When Ag₂CrO₁₆Sc₂W₃ in P4̄m2, no. 115 is calculated with DFT-HSE06 (remark: doubtful: the cell and its end members may not have kept one structure), the energy of mixing from ScAgCr2O8 and ScAgW2O8 in the I-4m2 structure is -21.09 meV/atom.
When AgCrO₈ScW in I4̄m2, no. 119 is calculated with LDA+U (remark: doubtful: it includes the strain energy of another functional's geometry), the energy of mixing from ScAgCr2O8 and ScAgW2O8 in the I-4m2 structure is 40.50 meV/atom.